{"formula": "α-cristobalite SiO2(101) slab bearing 4.9 single silanols (≡Si-OH) per square nanometer of surface", "case": "band of the O-H stretch of OH bonded to Al (one mode per cell) at the reacting site after the step Al-O-H* + Hf(NMe2)4 → Al-O-Hf(NMe2)3* + HNMe2 (earlier: AlMe3 monomer binds at O-H and loses Me as CH4, then H2O replaces the grafted group's Me with OH, releasing CH4 (twice)), 1.6 nm² cell", "xc": "r2SCAN+rVV10", "remark": "not checked against measurements; the product may have lower forms", "infrared intensity (per cell, field normal to the surface) [km/mol]": 15}